Calculated properties

| Formula | Space group | Theory | Formation energy [eV per atom] |
|---|---|---|---|
| Cu2GaAlS4 | I-4 | HSE06 | -0.86 |
| Er2NiIn2Sn4 | Cmmm | r2SCAN+rVV10 | -0.49 |